r²SCAN+rVV10 predicts that HgIIn (P3m1, no. 156) has a density of states at the Fermi level with spin-orbit coupling of 0.03 per eV per atom. r2SCAN predicts that TlBiP2S6 (P21) has a CBM effective mass of 2.50 m₀. r2SCAN predicts that BaRh12Si6 (R-3m) has a calculated bandgap energy of 0.00 eV. r2SCAN gives AlCa4Ga3 (Pmm2, no. 25) an abs. cross section per particle volume (small sphere in water, 400–700 nm) of 28 μm²/μm³ and an abs. cross section per particle volume (small sphere in water, 700–1350 nm) of 4.2 μm²/μm³. r2SCAN gives CaY4 (I4/m, no. 87) a ρλ along the worst axis of 73.1 ×10⁻¹⁶ Ω m². r²SCAN+rVV10 predicts that GeP2S6 (R3, no. 146) has a distance to the convex hull of 14 meV per atom, an atomization energy per atom of 3.55 eV/atom and a mass per unit volume of 2.84 g cm⁻³. r²SCAN+rVV10 predicts that AgAuS4Y2 (P-6m2, no. 187) has a m_e* (DOS) of 2.3 m₀, a CB effective density of states at 300 K of 9e+19 cm^-3, an energy separation to the next conduction band of 0.43 eV, a hole eff. mass of 0.70 m₀, a DOS effective mass m*_DOS (holes) of 1.1 m₀ and a valence band effective density of states N_v at 300 K of 2.8e+19 cm^-3. r²SCAN+rVV10 predicts that CsCeP2S6 (P21/c) has a μ_0M_s of 0.022 T. r2SCAN predicts that PdSnAs (F-43m) has an As 4s orbital occupancy per atom of 1.8, a DOS-weighted average of E − E_F over occupied As 4s states of -10.71 eV, an As 4p orbital occupancy per atom of 3.4 and a DOS-weighted average of E − E_F over occupied As 4p states of -3.44 eV. r2SCAN gives AuPt2Sr2 (Immm, no. 71) a density of states at the Fermi level with spin-orbit coupling of 0.34 per eV per atom. r2SCAN gives BiN2Th2 (I4/mmm, no. 139) an interband ε_2 at 0.5 eV of 8.3, an interband ε_2 at 0.75 eV of 1.9, an interband ε_2 at 1 eV of 0.90, an interband ε_2 at 1.25 eV of 0.61, an interband ε_2 at 1.5 eV of 0.42 and an interband ε_2 at 2 eV of 0.80. r2SCAN gives AgMg3Pd5 (P6_3/mcm, no. 193) an interband ε_2 at 3 eV of 8.9 and an interband ε_2 at 5 eV of 3.7. r²SCAN+U shifted to the HSE06 gap predicts that B2Fe2O5 (P1, no. 1) has a static refractive index n(0) of 1.77, an optical dielectric constant of 3.15, a refractive index at 589 nm of 1.80, a long-wavelength birefringence of 0.103, a double refraction for 589 nm light of 0.109 and an Abbe value of 39. r2SCAN gives Co2Ir3 (R-3m) a principal EFG component V_zz at the Co site of -1.25 ×10²¹ V/m², an electric field gradient asymmetry η at the cobalt nucleus of 0.00, a magnitude of the Co quadrupole coupling constant of 12.7 MHz and a highest zero-field quadrupole resonance frequency of the Co nuclei of 2.73 MHz. r2SCAN predicts that AgO4Se (Pnma, no. 62) has a CBM effective mass of 3.90 m₀. r2SCAN gives Fe15Ge (Cmmm, no. 65) a principal EFG component V_zz at the Ge site of -1.12 ×10²¹ V/m², an electric field gradient asymmetry η at the germanium nucleus of 0.33, a magnitude of the Ge quadrupole coupling constant of 5.30 MHz and a highest zero-field quadrupole resonance frequency of the Ge nuclei of 0.876 MHz.